Within HSE06, lithium thioantimonate (No. 139) (at 3 GPa) (remark: doubtful: the average over energy may be far from the value at the Fermi level itself, and can even change the other way) is found to have a DOS within ~0.2 eV of E_F of 0.230 states/eV per atom.
Within revTPSS, intermetallic Co₅Ag₃ (No. 25) is found to have a DOS within ~0.2 eV of E_F of 0.915 states/eV per atom, a spin polarization near the Fermi level of -67.52 % and a largest atomic spin magnetic moment of 1.866 μB.
Within SOGGA11, intermetallic Ti₆ZnBi₂ (No. 189) is found to have a DOS within ~0.2 eV of E_F of 0.842 states/eV per atom.
Within rVV10, ordered TiSe₁.₅Te₀.₅ (No. 160) is found to have a DOS within ~0.2 eV of E_F of 0.635 states/eV per atom.
Within PBEsol, intermetallic LaReIn₅ (No. 123) is found to have a DOS within ~0.2 eV of E_F of 0.531 states/eV per atom.
intermetallic Zr₂Ta₂NbFe (No. 12) was studied in LDA (VWN) (remark: doubtful: the average over energy may be far from the value at the Fermi level itself, and can even change the other way), where its DOS within ~0.2 eV of E_F equals 0.895 states/eV per atom.
Sn₂MoS₄Se₂ (No. 12) (+2% biaxial strain in the (001) plane) was studied in r²SCAN+rVV10, where its DOS within ~0.2 eV of E_F equals 0.276 states/eV per atom, its spin polarization near the Fermi level equals 76.60 %, its largest atomic spin magnetic moment equals 1.766 μB, its strain-induced change in total energy equals 7.597 meV atom⁻¹ and its mean biaxial stress (tension positive) equals 2.267 GPa.
InB₃NP₃ (No. 6) (at 12 GPa) was studied in SOGGA, where its DOS within ~0.2 eV of E_F equals 0.240 states/eV per atom.
Within r²SCAN, intermetallic Au₄Zn₂Al (No. 139) (+2.4% biaxial strain in the (001) plane) is found to have a DOS within ~0.2 eV of E_F of 0.287 states/eV per atom and a mean biaxial stress (tension positive) of 1.137 GPa.
Within PBEsol, Ti6PtIn (Pm-3) (at 3 GPa) is found to have a DOS within ~0.2 eV of E_F of 1.188 states/eV per atom.
Within r²SCAN+rVV10, intermetallic Ba₄Co₂AuZn (No. 187) is found to have a DOS within ~0.2 eV of E_F of 1.071 states/eV per atom, a spin polarization near the Fermi level of -32.24 % and a largest atomic spin magnetic moment of 1.770 μB.
Within OFR2, intermetallic HfAuGa (No. 189) is found to have a DOS within ~0.2 eV of E_F of 0.561 states/eV per atom.
Within optB88-vdW, Pd5Ag2Te (I4mm) (-1.2% uniaxial strain along [001]) is found to have a DOS within ~0.2 eV of E_F of 0.455 states/eV per atom.
Within r²SCAN, the scandium antimonide Sc₅Sb (No. 65) (at 0.5 GPa) is found to have a DOS within ~0.2 eV of E_F of 1.509 states/eV per atom.
ordered BaZn₀.₅Mg₀.₅ (No. 44) (on the lattice of Ba2ZnAl) was studied in r²SCAN (remark: doubtful), where its DOS within ~0.2 eV of E_F equals 0.940 states/eV per atom.
intermetallic Nb₃Co₃Pt₂ (No. 25) (on the lattice of Mo3Co3Pt2) was studied in HSE06, where its DOS within ~0.2 eV of E_F equals 0.387 states/eV per atom, its spin polarization near the Fermi level equals -1.07 % and its largest atomic spin magnetic moment equals 2.156 μB.